At the HSE06 level, a neutral Te-on-Ti antisite (site 1 of 2) in Ti3NTe in Cmcm (30-atom cell) shows a DOS within ~0.4 eV of E_F of 0.471 states/eV per atom. According to HISS, MgLa2YO in P4/mmm, #123 has a DOS within ~0.4 eV of E_F of 0.698 states/eV per atom.